DFT results

Formula, Symmetry, Case, Theory, Result
Cu72InSi23, "P-6m2, No. 187", spin-restricted, DFT-r2SCAN, ΔHf -0.05 eV atom⁻¹
HfTiNbC3, "Imm2, No. 44", -, DFT-r2SCAN, mass per unit volume 8.70 g/cc; energy relative to the most stable decomposition products 25 meV atom⁻¹; energy of cohesion 7.62 eV atom⁻¹; DOS at the Fermi level 0.28 per eV per atom